According to HSE06//r²SCAN+rVV10, (101)-oriented anatase-phase TiO2 with HF adsorbed on its previously bare surface at an areal density of 7.8 nm⁻² (cell area 1.16 nm²) (remark: a rebuilt layer, which a real surface needn't reach) has a vacuum potential energy step change from the unmodified surface, relative to the deep-slab potential of 0.51 eV.
According to HSE06 on r²SCAN geometries, a Ga atom (bonded to 4 O; 2.94 Å from the defect) at interstitial H (charge -1; as H on metal; nearest metals Zn at 1.6 Å, In at 2.0 Å, Ga at 2.9 Å, Ga at 3.1 Å and In at 3.3 Å) in InGaZnO4 in a low-density amorphous state at 5.24 g/cm³ (remark: such values missed their lab check; a learned potential made the glass; usually not the lowest form at this charge) has a nuclear quadrupole coupling constant C_Q of ⁷¹Ga of -26.3 MHz.
At the DD-PBE0 level, a +2 charged peroxide defect (self-trapped holes) in amorphous indium gallium zinc oxide (In:Ga:Zn = 1:1:2) (located within a few Å of an O atom contributing to the VBM, whose bonds to Zn were originally 1.83, 1.91 and 1.92 Å long) (remark: a learned potential made the glass; not checked against measurements, and a related check on crystals missed; a single hole may be bound too weakly; one site in one model) shows an effective electron–electron correlation energy U of 0.10 eV.
At the RPBE//rev-vdW-DF2 level, the elementary step Ru(CH3)* + O* → Ru(CH2)* + OH* on Ru(0001) shows an E_act vs. separately adsorbed reactants of 1.70 eV.
According to HSE06 + one-dimensional multiphonon theory, a missing Hf atom (v_Hf) in o-hafnium dioxide (#29) (M_tot = 0 μ_B at q = 0, M_tot = 1 μ_B at q = -1) (remark: the same atoms are lower as another defect; a lower electronic state was found; the carrier changes its orbital on the way; one vibration describes it poorly; other routes probably dominate; such values missed their lab check badly, and real capture can be far faster) has a direct nonradiative multiphonon hole capture cross section at T = 300 K, initial charge state -1 of 2.5e-20 cm², a direct nonradiative multiphonon hole capture cross section at T = 450 K, initial charge state -1 of 8.9e-19 cm², a C_p (300 K, direct multiphonon capture, defect charge q = -1 before capture) of 1.5e-13 cm³/s and an E_a(σ_p) near 300 K, q = -1 before capture of 0.28 eV.
At the r²SCAN+rVV10 level, tetragonal HfO2:Sc,Ta (P42/nmc, 3.12% Sc and 3.12% Ta relative to all cations) (relaxed lattice parameters and positions (zero stress), one Hf30ScTaO64 SQS, no configurational averaging) shows an ECN(O) of 3.3 and an average bond length l_av of O of 2.130 angstrom.
At the ωB97M-V/C-PCM//B3LYP-D4 level, the aqueous cleavage of the Ti-O bond of Ti(OH)3-OSi(OH)3 (a cluster model of a silicate of Ti) by acid hydrolysis with H3O⁺ (3 further explicit waters, etchant at 1 mol/L, hydrolysis) (remark: this method missed its lab check; the metal has fewer neighbors than in many solids, so may react far more easily than its film; the metal may hold too few waters; ωB97M-V's barriers on metals are below measured ones; forms with a further bridge, which can be much lower, were left out) shows a ΔG‡ at 25 °C (maximum rise in G from the reactants or any prior minimum) of 37.7 kJ/mol and a log10 of the Eyring rate constant per bond (s⁻¹) at 25 °C and 1 M etchant of 6.2.
At the RPBE on rescaled rev-vdW-DF2 geometries level, the Co/Si-terminated (110) face of CoSi2 with one carbon atom substituted at a top-layer cobalt site (remark: the same calculation in rev-vdW-DF2 missed its lab check on pure metals) shows a reaction energy for replacing one Co with C, consuming CH4(g) and forming 2 H2(g) and ferromagnetic Co(s) of 3.52 eV and a ΔE_seg (this site minus the equivalent site at 3.8 Å depth) of -1.02 eV.